Task: estimate the PET-OMat-S (machine-learned potential) result for tetragonal CaAuCuGe<sub>2</sub> in I-4m2.
Answer: E<sub>form</sub> -0.40 eV/atom

Q: What does r²SCAN give for WMoTe4 in R3m (remark: doubtful: it includes the strain energy of another functional's geometry)?
A: The E<sub>form</sub> is -0.19 eV/atom.